Computed values

According to r2SCAN, the Nb interstitial next to a Co vacancy in CoSi2 in Fm-3m (in a hole beside the vacant site) has an Ω_rel (supercell size: 192 sites) of 15.6 Å3, a shortest defect–Si distance of 2.48 Å, an offset of the Nb atom from the centre of the vacant lattice site of 2.63 Å and a Q_Bader(Nb), defect atom of 0.88 e.

At the HSE06 level, an N vacancy near the interface of SiO2 on the polar faces of GaN (0.7 Å into the GaN from interface 2, the N face, (000-1), of GaN against SiO2, at a site bonded to 3 Ga + 1 Si) (remark: one site in one model; this method missed its lab check) shows an isotropic hyperfine coupling constant A_iso of the 69Ga nucleus with the most spin density, charge state 0 of 1956.2 MHz.

According to PBE0-D3(BJ)/SMD//B3LYP-D4, the Ge(OH)3-OSiH3 + HF2⁻ reaction (aqueous, Ge-O cleavage, SiGe oxide cluster model) (no additional explicit waters, 1 M etchant, associative pathway) (remark: this method missed its lab check; the change with temperature is unreliable; with so few waters the barrier may be far off) has a log10 of the reaction rate per bond in 1/s from the Eyring equation at 80 °C with 1 M etchant of 7.8.

At the r²SCAN+rVV10 level, the band of the bend of OH bonded to Sn (mixed with the bend of OH bonded to Si; one mode per cell) at the reacting site after the step Sn-O-H* + HfCl4 → Sn-O-HfCl3* + HCl (earlier: SnCl4 binds at O-H and loses Cl as HCl, then H2O replaces the grafted group's Cl with OH, releasing HCl (three times)) on α-cristobalite SiO2(101) with 4.9 single silanols per nm² (1.6 nm² cell) (remark: such values missed their lab check in r2SCAN+rVV10; the product may have lower forms) shows a band position (harmonic approximation) of 884 cm^-1.